Simulation summary

Formula, Symmetry, System, Functional, Total spin magnetic moment of the cell [μ_B], Highest spin moment of any atom [μ_B]
Li2PdBr6, "P-31m, #162", "neutral lithium self-interstitial (Li_{i}), 27 atoms/cell", LDA, 0.998, 0.132
chalcopyrite cadmium germanium arsenide, -, "zirconium substitutional on cadmium (Zr_{Cd}), 1/8 substitution", TASK, 1.926, 0.837